Calculated properties

- trigonal F6 Hg1 Li1 Rb1(11-20) surface (No. 149), 10.8 Å film: MS0 (remark: doubtful: it includes the strain energy of another functional's geometry) surface energy 0.1 J/m²
- hexagonal Ag1 In3 La3 Rh2(10-10) surface (No. 189), 6.5 Å film: PBEsol surface energy 1.1 J/m²
- monoclinic O2 Zr1(010) surface (No. 12), 10.4 Å film: PBEsol surface energy 1.5 J/m²; vs experiment: O2 Zr1 (monoclinic, P21/c): mean surface energy = 2.9 J/m² (surface enthalpy, hydrated surface, averaged over facets, calorimetry on nanoparticles)
- L12 Mn3Sb (Pm-3m), (111) surface, 4.3 Å film: rev-vdW-DF2 (remark: doubtful: it includes the strain energy of another functional's geometry) surface energy 1.2 J/m²
- trigonal Cr1 Mo2 N4 V1(11-20) surface (No. 156), 5.5 Å film: PBEsol surface energy 2.8 J/m²
- YAsS (Pnma), (010) surface, 3.8 Å film: SCAN+rVV10 (remark: doubtful: it includes the strain energy of another functional's geometry) surface energy 0.8 J/m²
- tetragonal Cd2 Se1 Te1(100) surface (No. 129), 6.2 Å film: PBEsol surface energy 0.6 J/m²
- orthorhombic Au3 Cu2(001) surface (No. 71), 15.0 Å film: TM (remark: doubtful: it includes the strain energy of another functional's geometry) surface energy 1.5 J/m²; vs experiment: Cu0.4Au0.6 (alloy): mean surface energy = 0.91 J/m² (1123 K)